rhombohedral CoAl (#166), spin polarisation off by r2SCAN meta-GGA => cell volume per atom 11.9 Å³/atom
cubic Cs2AuInBr6 (#225) by B3LYP (remark: doubtful: the k-mesh, or the interpolation on it, may be too coarse) => theoretical Eg 0.58 eV
SnZnSSe, sheet by HSE06 hybrid DFT (remark: doubtful) => conduction band minimum below the vacuum level 4.50 eV
monoclinic H12CrAs4Cl2I (#12) by DFT (PBEsol) => cell volume per atom 19.1 Å³/atom
rhombohedral Ti3V2CN4 (#166), under uniaxial strain of +2.4% in the [11-20] direction by DFT (PBEsol) => theoretical Eg 0.00 eV
tetragonal CuGaO2 (#99) by rev-vdW-DF2 => DOS within ~0.2 eV of EF 0.356 states/eV per atom, average Fermi velocity 5.223 10⁵ m/s
hexagonal CsCrSe2O6 (#186) by PBE+U => unit-cell edge length a 5.533 Å, unit cell dimension c 13.95 Å
trigonal ordered Ga0.5Al0.5P (#156), P3m1 ordering, 25% unlike pairs by PET-OMat-S (machine-learned potential) => enthalpy of formation -0.52 eV/atom
rhombohedral ordered Sn0.5Ge2.5N4 (#166) by PET-OMat-S (machine-learned potential) => compression modulus 189 GPa
orthorhombic PdNi2 (#71), under uniaxial strain of +1.5% in the [001] direction by DFT (PBE) => theoretical Eg 0.00 eV
trigonal Ti3AlN4 (#156) by DFT-LDA (remark: doubtful: it includes the strain energy of another functional's geometry) => enthalpy of formation -1.59 eV/atom
hexagonal AuAg3 (#194) by revPBE+D3(BJ) (remark: doubtful: it includes the strain energy of another functional's geometry) => enthalpy of formation -0.04 eV/atom